DFT results

baddeleyite-type HfO2, Ta-S pair (Ta_Hf–S_O), charge 0, spin 1/2, on the O site with 3 Hf at a mean 2.08 Å, about C1 symmetry, nucleus: Hf with 7 O at 2.04 to 2.23 Å, 3.49 Å from the atom with the most spin by r2SCAN on HSE06 geometries (remark: hardly checked against measurements for such a metal; the isotropic part lacks core polarization) → Hf-177 isotropic HFCC 12.0 MHz, dipolar ¹⁷⁷Hf hyperfine coupling constant T (A∥ = a_iso + 2T) -0.42 MHz